DFT results

Calculations on the etch step (*N)3Si(NH2) + HF(g) + NH3(g) → (*N)2SiF(NH2) + *NH + NH3(g) (HF breaking the Si-N back bond, with NH3 as the proton's relay) on amorphous Si3N4 functionalized with NH2 (4.3/nm²) and NH (4.3/nm²) (Si site, reactant r(Si-N) = 1.72, 1.75, 1.77, 1.77 Å, rupture of the 1.77 Å bond, A_cell = 1.16 nm²) with transition-state theory on HSE06-D3(BJ)//r2SCAN+rVV10 (remark: r2SCAN+rVV10 missed its lab check on barriers; its edge-sharing tetrahedra may be unusually reactive; one patch of a glass that a learned potential made; one site of one small amorphous model; the surface is metastable, as it has a lower form) yield a log10 of the rate constant of crossing the barrier in s⁻¹ (from the adsorbed state, 25 °C) of -22.9, a log10 of the rate constant of crossing the barrier in s⁻¹ (from the adsorbed state, 250 °C) of -8.3 and a log10 of the rate constant of crossing the barrier in s⁻¹ (from the adsorbed state, 600 °C) of -0.6. Calculations on monoclinic P21/c Hf0.5Zr0.5O2 with 3.12% cation-site Ca doping and 1.56% of O sites vacant for charge compensation (polar-phase (001) in-plane lattice, ε∥ = -2%, this phase in its lowest-energy epitaxial orientation, single quasirandom Zr16Hf15CaO63 supercell) with r2SCAN+rVV10 yield a mean Bader charge of Ca of 1.56 e, a mean Bader charge of Hf of 2.71 e, a mean Bader charge of Zr of 2.67 e and a mean Bader charge of O of -1.35 e. With r2SCAN, we obtain for an In atom (bonded to 6 O; 3.35 Å from the defect) at an O vacancy (charge +2; the missing O was bonded to 3 In and 1 Ga; nearest metals Ga at 2.1 Å, In at 2.3 Å, In at 2.4 Å, In at 2.5 Å and Zn at 3.1 Å) in am-InGaZnO4 (remark: not checked against measurements; a learned potential made the glass; includes a lasting rearrangement of the glass; without the cell's charged background, about 0.2 eV higher per unit of positive charge; with the core hole its sign may differ) an initial-state In 1s binding-energy shift (relative to its element's mean in the defect-free film) of 0.31 eV and an initial-state In 1s binding-energy shift (relative to the same atom without the defect) of 0.28 eV. Calculations on the decomposition of surface-bound CH3CO to surface-bound CH3C and oxygen adatom on Ru(10-11) with RPBE//rev-vdW-DF2 (remark: not checked against measurements) yield a reaction energy (each species adsorbed separately) of -1.14 eV.